Compound & Symmetry & System & Theory & Remark & Result \\
\hline
the reaction H2* → 2 H* on Si-terminated Mo3Si(110) precovered with 17.7 H per nm² & - & 1.35 nm² cell & r2SCAN+rVV10//rev-vdW-DF2 & the same calculation in rev-vdW-DF2 missed its lab check on clean surfaces' barriers; the layer rearranges into a higher form than its reference, and a lower one may exist; an adsorbed state may be short-lived; the search may have missed a lower arrangement of the layer & reverse barrier height, E$_{b}$,rev, from products at infinite separation on the surface 0.30 eV \\
gas-phase formation of Zn(C$_{2}$H$_{5}$)(OOH) and C$_{2}$H$_{6}$ from Zn(C$_{2}$H$_{5}$)$_{2}$ and H$_{2}$O$_{2}$ by protonolysis & - & - & CCSD(T)//ωB97X-D3(BJ) & the same calculation in ωB97M-V missed its lab check on activation energies; its basis overbinds saddles with such heavy atoms, so the barrier is probably too low & singlet TS enthalpy relative to isolated reactants (T = 298 K) 45.0 kJ/mol \\
β-silicon nitride & - & tantalum-on-silicon substitution & DFT-r2SCAN & - & net atomic charge of Ta from Bader analysis, defect charge state +1 2.61 e; net atomic charge of Ta from Bader analysis, defect charge state 0 2.28 e; net atomic charge of Ta from Bader analysis, defect charge state -3 2.08 e; net atomic charge of Ta from Bader analysis, defect charge state -4 1.80 e \\
gas-phase dissociative electron attachment e⁻ + HNsBu2 → CH3CH2CH(CH3)NH⁻ + CH3CHCH2CH3 & - & parent molecule: di-sec-butylamine & CCSD(T)//ωB97X-D3(BJ) & not checked against measurements & thermodynamic threshold (T = 0 K) 2.64 eV \\
amorphous In-Ga-Zn oxide (In:Ga:Zn = 1:1:2) & - & In atom (bonded to 6 O; 3.78 Å from the defect) at an O vacancy holding one H (charge -1; as H on metal; the missing O was bonded to 1 In, 1 Ga and 2 Zn; nearest metals In at 2.0 Å, Zn at 2.0 Å, Zn at 2.1 Å, Ga at 2.2 Å and Zn at 3.4 Å) & HSE06 on r2SCAN geometries & such values missed their lab check, which had only other elements; a learned potential made the glass; metals trap two of the electrons, and in HSE06 such forms are almost never as stable as charge +1 & C_Q(¹¹⁵In) -173 MHz \\
an extra Ru atom in amorphous SiBCN with 8% H & - & mean over cells' lowest sites & PBEsol on r2SCAN geometries & not checked against measurements; the glass is a bond-switching model; the guest binds to a flaw of the glass in some cells; charge or spin leaves the guest in some cells & (+/0) level relative to the valence band maximum 0.51 eV \\
the gas-phase dissociative electron attachment e⁻ + Pt(C2Me2)(CO)2 → Pt(CO)2⁻ + MeC≡CMe & - & C2Me2: 2-butyne & B2GP-PLYP-D3(BJ)//ωB97X-D3(BJ) & not checked against measurements & thermodynamic threshold (T = 0 K) 0.43 eV \\
α-Al2O3 & R-3c & W on Al's site, net spin 0 μB at charge +3 and 1 μB at charge +2 & DFT-HSE06 & a lower state was found; such values missed their lab check & E$_{rel}$ (q = +3, from the q = +2 geometry) 1.22 eV; Huang–Rhys factor for lattice relaxation after the charge-state change +2 → +3, evaluated in charge state +3 15; effective phonon energy ħΩ in charge state +3, along the +3/+2 configuration coordinate 70 meV; E$_{rel}$ (q = +2, from the q = +3 geometry) 1.23 eV; Huang–Rhys factor for lattice relaxation after the charge-state change +3 → +2, evaluated in charge state +2 16; effective phonon energy ħΩ in charge state +2, along the +3/+2 configuration coordinate 69 meV \\
antipolar o-Hf$_{0.5}$Zr$_{0.5}$O$_{2}$ (100) film (Pbca, freestanding, 6 cation layers thick) & - & 2 NH-for-O substitution(s) per 27 Å² surface cell on each side, layer-by-layer Hf/Zr ordering, indices of the 10.0 × 5.2 × 5.1 Å bulk cell & HSE06 on r2SCAN+rVV10 geometries & not checked against measurements; the bare film is only metastable; sensitive to the arrangement of H & ionisation energy change ΔIE from the bare film (bulk band-edge reference, two-face average) -1.61 eV \\
3C-silicon carbide & - & hydrogen–boron defect pair (H$_{i}$–B$_{C}$), 3C polytype, charge 0, C2v symmetry, local vibrational mode: the highest of 3, mainly a stretch of B-H & DFT-r2SCAN & - & 1D anharmonic fundamental frequency along this mode 2483 cm⁻¹; anharmonic v = 0 → 2 transition wavenumber 4868 cm⁻¹; anharmonic fundamental wavenumber with deuterium substituted for hydrogen 1848 cm⁻¹; frequency ratio r = ω_H/ω$_{D}$ including anharmonicity 1.343; relative anharmonic shift from the harmonic wavenumber -3.9 % \\
the first transition state in the aqueous cleavage of the Si-O bond of Si(CH2CH2CF3)(OH)2-OSiH3 (a cluster model of a low-k film or a silane's monolayer) by H3PO4 & - & 3 further explicit waters, etchant at 1 mol/L, associative path; at this point: Si-O forms and 2 H transfers & ωB97M-V/SMD//B3LYP-D4 & - & Si(central)–O(leaving) Wiberg index 0.44; IAO-derived charge of the silicon center 1.78 e; IAO partial charge of the leaving oxygen atom -0.92 e; Si-O Wiberg bond order (forming bond) 0.41 \\
CH2CHCHCO adsorbed on Al/Ru-terminated RuAl(110) & - & - & rev-vdW-DF2 & - & minimum adsorbate–surface C–Ru distance 2.04 Å; minimum adsorbate–surface C–Al distance 2.30 Å; minimum adsorbate–surface O–Al distance 1.88 Å; longest carbon-hydrogen bond length in the adsorbate 1.13 Å; longest intra-adsorbate C-C bond length 1.46 Å; r(C–O) within the adsorbate 1.34 Å \\
amorphous HfO2 with 6.7 F per nm² & - & band of the antisymmetric Hf-F stretch of F bonded to two Hf (one mode per cell), 1.2 nm² cell & rev-vdW-DF2 & such values missed their lab check in r2SCAN+rVV10; one small patch, and a learned potential made the glass & wave number (harmonic) 375 cm⁻¹ \\
oxygen vacancy near the a-SiO$_{2}$/β-Ga$_{2}$O$_{3}$(010) interface & - & 0.8 Å into the β-Ga2O3 from interface 1, at a site bonded to 2 Ga + 1 Si & DFT-r2SCAN & one site in one model; shallow levels aren't counted; includes a wider rearrangement of the stack & stable charge state at E$_{F}$ = VBM of β-Ga$_{2}$O$_{3}$ 2 e; stable charge state q for E$_{F}$ at conduction-band minimum of β-Ga$_{2}$O$_{3}$ 0.00 e \\
amorphous In-Ga-Zn oxide (In:Ga:Zn = 2:1:3) & - & O atom (neighbours Ga at 1.90 Å (which has 4 O), Zn at 2.04 Å (4 O), Zn at 2.19 Å (4 O), In at 2.21 Å (5 O); 2.19 Å from the defect) at an O vacancy (charge 0; the missing O was bonded to 3 In and 1 Zn; nearest metals In at 2.2 Å, In at 2.3 Å, Zn at 2.4 Å, Zn at 3.2 Å and Zn at 3.2 Å) & r2SCAN ΔSCF & not checked against measurements; a learned potential made the glass; it may ionize in a larger cell; includes a lasting rearrangement of the glass & E$_{B}$(O 1s) − ⟨E$_{B}$(O 1s, defect-free film)⟩ 0.48 eV \\
interstitial O near the interface of amorphous Al2O3 on amorphous InGaZn4O7 & - & 5.7 Å into the amorphous InGaZn4O7 from interface 1, bonded to 1 Ga + 2 Zn at charge +1, bonded to 3 Ga at charge -2 & DFT-r2SCAN & one site in one model; the glass itself may hold the carrier; includes a wider rearrangement of the stack; the defect moves or rebonds away from this site; not converged with the cell's size; its depth differs with its charge; the same calculation in HSE06 missed its lab check & 0/-2 CTL referenced to the VBM of amorphous InGaZn$_{4}$O$_{7}$ 0.73 eV \\
amorphous oxide of In and Ga in the atomic ratio 1:5 & - & O atom (bonded to 3 Ga; to 1 In and 3 Ga without the defect; 3.64 Å from the defect) at an O vacancy (charge 0; the missing O was bonded to 1 In and 2 Ga; nearest metals In at 1.4 Å, Ga at 1.5 Å, Ga at 2.5 Å, In at 3.4 Å and Ga at 3.6 Å) & LAK on r2SCAN geometries & such values missed their lab check; a learned potential made the glass & ¹⁷O quadrupolar coupling constant C_Q 5.25 MHz \\
low-density amorphous structure of InGaZnO$_{4}$ at 4.75 grams per cubic centimetre & - & Ga atom (bonded to 5 O; to 4 O without the defect; 2.41 Å from the defect) at interstitial H (charge +1; as a hydroxyl; nearest metals Ga at 2.4 Å, Zn at 2.6 Å, In at 2.7 Å, Ga at 3.2 Å and Zn at 3.3 Å) & DFT-r2SCAN & such values missed their lab check; a learned potential made the glass; includes a lasting rearrangement of the glass & gallium-71 quadrupolar coupling C_Q -29.6 MHz; quadrupolar asymmetry parameter η$_{Q}$ 0.79 \\
non-crystalline In$_{2}$O$_{3}$ & - & O atom (bonded to 4 In; 3.28 Å from the defect) at an O vacancy (charge +2; the missing O was bonded to 4 In; nearest metals In at 2.3 Å, In at 2.5 Å, In at 2.5 Å, In at 2.7 Å and In at 3.7 Å) & DFT-r2SCAN & not checked against measurements; a learned potential made the glass; without the cell's charged background, about 0.2 eV higher per unit of positive charge; with the core hole its sign may differ & initial-state chemical shift of the O 1s binding energy from its mean in the defect-free film 0.06 eV; defect-induced initial-state shift in the O 1s binding energy of the same atom 0.21 eV \\
α-cristobalite SiO$_{2}$(101) at 4.9 single silanols nm⁻² after addition of HF (2.5 nm⁻²) & - & one impact of a neutral 50 eV Ar atom, normal incidence, impact line 1.30 Å from an O atom 1.1 Å below the top and 0.26 Å from a Si atom 2.1 Å below the top, slab at 0 K, at peak force on the projectile & DFT-r2SCAN & not checked against measurements; one trajectory, not a mean & E$_{pot}$ relative to the resting slab plus the isolated projectile 25.92 eV \\
MgO (bulk) & Fm-3m & etch reaction MgO(s) + 2 HCl(g) + en(g) → MgCl2(en)(g) + H2O(g) (en = ethylenediamine) & ωB97M-V//r2SCAN+rVV10 & only r2SCAN+rVV10 has a lab check's verdict & energy change of the overall reaction per etched atom -0.80 eV \\
C & Fd-3m & O on C's site next to a vacancy of C, net spin 3 μB at charge -1 and 2 μB at charge -2 & r2SCAN + one-dimensional multiphonon theory with HSE06 coupling & the spin is unsure; the carrier changes its orbital on the way; from an extrapolated curve; such values missed their lab check badly, and real capture can be far faster & direct nonradiative multiphonon electron capture cross section at room temperature, initial charge state -1 3.5e-19 cm² \\
SiBr$_{4}$ + GeH$_{3}$ → SiBr$_{3}$ + GeH$_{3}$Br (abstraction, gas phase) & - & - & transition-state theory with Eckart tunneling on PBE0-D3(BJ)//ωB97X-D3(BJ) & - & common logarithm of the high-pressure limiting rate coefficient in cm³ molecule⁻¹ s⁻¹ at 100 °C -16.4; common logarithm of the high-pressure limiting rate coefficient in cm³ molecule⁻¹ s⁻¹ at 200 °C -15.7; common logarithm of the high-pressure limiting rate coefficient in cm³ molecule⁻¹ s⁻¹ at 300 °C -15.2; common logarithm of the high-pressure limiting rate coefficient in cm³ molecule⁻¹ s⁻¹ at 400 °C -14.9 \\
ZrB2 & P6/mmm & interstitial Cr & DFT-r2SCAN & not checked against measurements; may not be converged with the cell's size; it pushes an atom of B off its site & solution energy of Cr relative to bulk Cr 9.31 eV \\